Computed values

We ran PET-MAD, by classical dynamics at 300 K on Nb3NiSi3 (Immm) (temperature: 1600) and found that its linear thermal expansion at 300 K in dynamics under a universal potential is 8.1 10⁻⁶/K.